Computed values

## Ca<sub>2</sub>Mg(BO<sub>3</sub>)<sub>2</sub> in C2/m
DFT (r2SCAN) results
largest ω<sub>LO</sub> among the polar modes: 1440 cm-1

## Li<sub>7</sub>UO<sub>6</sub> in R3, 300 K
r²SCAN+U results
frequency below which phonons contribute 50% of κ<sub>L</sub>: 58 cm-1
frequency below which phonons contribute 90% of κ<sub>L</sub>: 105 cm-1